{"formula": "an O vacancy with added 2 H near the interface of amorphous Al2O3 on amorphous InGaZn4O7", "case": "0.1 Å into the amorphous Al2O3 from interface 1", "xc": "HSE06", "remark": "one site in one model; a nearby site is lower; a lower state of another sort isn't counted; a lower structure may be missing; not checked against measurements", "E_B (bound if positive) relative to 2 separate interstitial H atoms at 4.5 Å in a-Al2O3, for E_F = E_CBM(a-InGaZn4O7) [eV]": -0.34}